Computed values

[PBEsol] Na3CaYSe4 [#215]: heat of formation = -1.23 eV per atom
[vdW-DF2] CsZnP [#187], under uniaxial strain of -2.4% in the [1-100] direction: reciprocal of the direction-averaged inverse hole effective mass = 0.221 m_0, E(ε) − E(0) = 3.954 meV per atom, uniaxial normal stress (compression negative) = -1.749 GPa
[vdW-DF2] MoCr2InB4 [#47]: density of states within about 0.2 eV of the Fermi energy = 0.534 states/eV per atom
[r2SCAN] SrCuMn2F8 [#65] (remark: doubtful): magnetization M = 0.75 μB/atom
[PET-MAD-S 1.6 (machine-learned potential)] CdPb2Sn3Te5Se [#8]: lowest optical phonon frequency at Γ (imaginary shown as negative) = 28.23 cm-1
[r2SCAN] Pd8Ge2Bi [#12]: Ge-site bond length averaged over the 9 nearest neighbours = 2.555 Å
[SG4] Sn4CdS4Te [#87], at the lattice parameters of Pb4CdS4Te: density of states within about 0.2 eV of the Fermi energy = 0.041 states/eV per atom
[PBEsol] Mg2Zn3O5 [#44], under biaxial strain of -1.5% in the (001) plane: V/N = 11.8 Å³/atom
[r2SCAN+rVV10] La2IrIn8 [#123], under uniaxial strain of +2% in the [110] direction: density of states within about 0.4 eV of the Fermi energy = 0.386 states/eV per atom
[r2SCAN+D3(BJ)] vanadium ditelluride (VTe2) [#160], at 0.5 gigapascals: magnetization M = 0.34 μB/atom
[SevenNet-l3i5 (machine-learned potential)] RbKCuP [P21/m]: V/N = 28.4 Å³/atom
[HSEsol] Cs4Au2PBi [#38]: calculated bandgap = 1.46 eV
[HSEsol] chromium sulfide chloride (CrSCl) [#59], under biaxial strain of +1% in the (001) plane: calculated bandgap = 1.86 eV
[SevenNet-0 (machine-learned potential)] Rb2NaNF6 [#225]: lowest optical phonon frequency at Γ (imaginary shown as negative) = 87.33 cm-1
[HSE12] C5N4 [R3c], +2% biaxial strain in the (11-20) plane: calculated minimum direct band gap = 8.198 eV, median photon energy of the optical transitions = 10.84 eV
[PBEsol] CsZnInCl6 [#149] (remark: doubtful): reciprocal of the direction-averaged inverse hole effective mass = 2.997 m_0